{"formula": "CsSc₃Cu₂Te₆", "sg": "C2/m, monoclinic", "case": "neutral v(Sc) (6-fold site), 36-atom cell, from the pure elements", "xc": "GGA-PBEsol", "remark": "doubtful", "E_f [eV]": 4.27}
{"formula": "Ca5TaN4F2", "sg": "Amm2", "case": "neutral Ca vacancy (5-fold site), 36-atom cell, from the pure elements", "xc": "r2SCAN+SOC", "remark": "doubtful: it includes the strain energy of another functional's geometry", "E_f [eV]": -0.70}
{"formula": "Mg₄TiSiO₈", "sg": "C2/m, monoclinic", "case": "neutral Oᵢ, 28-atom cell, from the pure elements", "xc": "r2SCAN meta-GGA", "E_f [eV]": 1.21}
{"formula": "RhAsP", "sg": "P1, triclinic", "case": "neutral v(P) (site 2 of 2), 36-atom cell, from the pure elements", "xc": "HSE06 hybrid DFT", "remark": "doubtful: it includes the strain energy of another functional's geometry", "E_f [eV]": 3.50}
{"formula": "YIrZn", "sg": "Cmcm, orthorhombic", "case": "neutral Zn(Ir), 36-atom cell, from the pure elements", "xc": "PET-MAD-S 1.6 (machine-learned potential)", "E_f [eV]": 1.04}
{"formula": "Hg₃Zn₃Se₄Te₂", "sg": "Cm, monoclinic", "case": "neutral Znᵢ, 36-atom cell, from the pure elements", "xc": "DFT-LDA", "remark": "doubtful: it includes the strain energy of another functional's geometry", "E_f [eV]": 0.44}
{"formula": "Ba₂Au₄Zn₃Ga", "sg": "P4̄m2, tetragonal", "case": "neutral Au(Zn) (5-fold site), 30-atom cell, from the pure elements", "xc": "mBEEF", "remark": "doubtful: it includes the strain energy of another functional's geometry", "E_f [eV]": -0.14}
{"formula": "Zr₄ZnO₂", "sg": "P2₁/m, monoclinic", "case": "neutral Zr(Zn), 28-atom cell, from the pure elements", "xc": "r2SCAN meta-GGA", "E_f [eV]": 2.34}
{"formula": "CsGdCdSe₃", "sg": "Cmcm, orthorhombic", "case": "neutral v(Cd), 36-atom cell, from the pure elements", "xc": "HSE06 hybrid DFT", "remark": "doubtful: it includes the strain energy of another functional's geometry", "E_f [eV]": 3.66}
{"formula": "RbK₂SbBr₆", "sg": "R3, rhombohedral", "case": "neutral v(Sb), 40-atom cell, from the pure elements", "xc": "r2SCAN meta-GGA", "E_f [eV]": 5.26}
{"formula": "CaMg2LaAg4", "sg": "R-3m", "case": "neutral Ca vacancy, 32-atom cell, from the pure elements", "xc": "HSE06 hybrid DFT", "remark": "doubtful: it includes the strain energy of another functional's geometry", "E_f [eV]": 1.05}
{"formula": "Ti₂NbRu₆Al₃", "sg": "C2/m, monoclinic", "case": "neutral Al(Ti), 24-atom cell, from the pure elements", "xc": "r2SCAN meta-GGA", "E_f [eV]": 0.52}